DFT results

With r²SCAN, we obtain for a (11-20)-oriented surface of C1 Mo1 Ti1 in R3m, no. 160 (9.1 Å slab) a mean nearest-neighbour distance of 2.048 Å, a slab thickness between the outermost nuclei of 7.731 Å and a shortest interatomic distance d_min of 1.999 Å.